DFT results

Compound & Space group & Case & Functional & Enthalpy of formation [eV/atom] \\
\hline
orthorhombic ScTaB$_{3}$ & Cmcm & NSP calculation & r²SCAN & -0.9 \\